{"compound": "Y2RuZn", "space_group": "P4/mmm", "method": "r2SCAN", "ρ × λ (worst axis) [×10⁻¹⁶ Ω m²]": 11.6}
{"compound": "PtZn5", "space_group": "P-62m", "method": "r2SCAN", "ρ × λ (worst axis) [×10⁻¹⁶ Ω m²]": 10.9}
{"compound": "La3Pd2Sb4", "space_group": "C2/m", "method": "r2SCAN+rVV10", "ρ × λ (worst axis) [×10⁻¹⁶ Ω m²]": 47.7}
{"compound": "ZrCrP", "space_group": "P4/nmm", "method": "r2SCAN", "ρ × λ (worst axis) [×10⁻¹⁶ Ω m²]": 32.0}
{"compound": "YPt3Si", "space_group": "P4mm", "method": "r2SCAN", "ρ × λ (worst axis) [×10⁻¹⁶ Ω m²]": 15.2}
{"compound": "Nb2MnFe5B2", "space_group": "P4/mbm", "method": "r2SCAN", "ρ × λ (worst axis) [×10⁻¹⁶ Ω m²]": 21.6}
{"compound": "Y4MgRh3O12", "space_group": "P-1", "method": "r2SCAN", "ρ × λ (worst axis) [×10⁻¹⁶ Ω m²]": 134, "transport spin polarization Pt [%]": -99}
{"compound": "Y6FeSe2", "space_group": "P-62m", "method": "r2SCAN", "ρ × λ (worst axis) [×10⁻¹⁶ Ω m²]": 79.0, "transport spin polarization Pt [%]": -20}
{"compound": "NiZnGa4", "space_group": "P4/mcc", "method": "r2SCAN", "ρ × λ (worst axis) [×10⁻¹⁶ Ω m²]": 9.55}
{"compound": "Y6P3Se2S", "space_group": "C2/m", "method": "r2SCAN", "ρ × λ (worst axis) [×10⁻¹⁶ Ω m²]": 24.8}
{"compound": "Ni3Ga2S2", "space_group": "R-3m", "method": "r2SCAN", "ρ × λ (worst axis) [×10⁻¹⁶ Ω m²]": 18.6, "transport spin polarization Pt [%]": 1}
{"compound": "Y3NiIr2In3", "space_group": "P-62m", "method": "r2SCAN", "ρ × λ (worst axis) [×10⁻¹⁶ Ω m²]": 26.6}
{"compound": "Hf2SnC", "space_group": "R3m", "method": "r2SCAN", "ρ × λ (worst axis) [×10⁻¹⁶ Ω m²]": 35.7}
{"compound": "Y2VRu3", "space_group": "P63/mmc", "method": "r2SCAN", "ρ × λ (worst axis) [×10⁻¹⁶ Ω m²]": 23.1}
{"compound": "MoRh5Zn4", "space_group": "P4/mmm", "method": "r2SCAN", "ρ × λ (worst axis) [×10⁻¹⁶ Ω m²]": 14.9}
{"compound": "Na4Mn3CrSe8", "space_group": "R-3m", "method": "r2SCAN", "ρ × λ (worst axis) [×10⁻¹⁶ Ω m²]": 63.8, "transport spin polarization Pt [%]": 100}
{"compound": "RbEuS2", "space_group": "R-3m", "method": "r2SCAN+rVV10", "ρ × λ (worst axis) [×10⁻¹⁶ Ω m²]": 352, "transport spin polarization Pt [%]": 100}
{"compound": "Ni2Au2Zn3", "space_group": "C2/m", "method": "r2SCAN", "ρ × λ (worst axis) [×10⁻¹⁶ Ω m²]": 10.1}
{"compound": "YCoRu2Ga4", "space_group": "R-3m", "method": "r2SCAN", "ρ × λ (worst axis) [×10⁻¹⁶ Ω m²]": 45.3}
{"compound": "Th4Si2AsSe", "space_group": "I4/mmm", "method": "r2SCAN+rVV10", "ρ × λ (worst axis) [×10⁻¹⁶ Ω m²]": 16.4}
{"compound": "AgSn", "space_group": "P21/m", "method": "r2SCAN", "ρ × λ (worst axis) [×10⁻¹⁶ Ω m²]": 12.5}
{"compound": "Ba2PdBi6", "space_group": "P-3m1", "method": "r2SCAN+rVV10", "ρ × λ (worst axis) [×10⁻¹⁶ Ω m²]": 29.3}
{"compound": "HfRuPtAl", "space_group": "I-4m2", "method": "r2SCAN", "ρ × λ (worst axis) [×10⁻¹⁶ Ω m²]": 400}
{"compound": "Sr2PdP3", "space_group": "P21/c", "method": "r2SCAN", "ρ × λ (worst axis) [×10⁻¹⁶ Ω m²]": 89.4}
{"compound": "MgPd2Pt4", "space_group": "C2/m", "method": "r2SCAN", "ρ × λ (worst axis) [×10⁻¹⁶ Ω m²]": 17.1}
{"compound": "Hf2Ni2Be15", "space_group": "R-3m", "method": "r2SCAN", "ρ × λ (worst axis) [×10⁻¹⁶ Ω m²]": 19.5}
{"compound": "Pd8PtSb2", "space_group": "C2/m", "method": "r2SCAN", "ρ × λ (worst axis) [×10⁻¹⁶ Ω m²]": 16.7}
{"compound": "Ba4LaTi5O15", "space_group": "C2/m", "method": "r2SCAN+U", "ρ × λ (worst axis) [×10⁻¹⁶ Ω m²]": 67.7, "transport spin polarization Pt [%]": 98}
{"compound": "Sr3Ni2Ga3", "space_group": "C2/m", "method": "r2SCAN", "ρ × λ (worst axis) [×10⁻¹⁶ Ω m²]": 31.1}
{"compound": "CaAg4In2Ga", "space_group": "R-3m", "method": "r2SCAN", "ρ × λ (worst axis) [×10⁻¹⁶ Ω m²]": 16.0}
{"compound": "MnRhAs", "space_group": "P-62m", "method": "r2SCAN", "ρ × λ (worst axis) [×10⁻¹⁶ Ω m²]": 25.5}
{"compound": "Pd2RhSe2", "space_group": "Ibam", "method": "r2SCAN", "ρ × λ (worst axis) [×10⁻¹⁶ Ω m²]": 24.7}